Calculated properties

With PBEsol on HSE06 geometries, we obtain for the strontium–tantalum complex (Sr_Zr–Ta_Zr) in m-ZrO2 (spin-1/2 center with charge -2 and roughly C1 symmetry) a net spin magnetization summed over all O sites of 0.28 electrons, a net spin magnetization summed over all Sr sites of 0.00 electrons, a net spin magnetization summed over all Ta sites of 0.46 electrons and a net spin magnetization summed over all Zr sites of 0.26 electrons.

With DD-PBE0 on HSE06 geometries, we obtain for the sulfur–oxygen complex (S_O–O_i) in alpha-quartz SiO2 (spin-1/2 center with charge -1 and roughly C1 symmetry) (remark: this charge is never the stable one) a net spin magnetization summed over all O sites of 0.25 electrons, a net spin magnetization summed over all S sites of 0.77 electrons and a net spin magnetization summed over all Si sites of -0.01 electrons.